Computed values

r2SCAN run on BaSrBiCl (P4/mmm), (110) surface, 6.6 Å film finished: ionization potential = 3.41 eV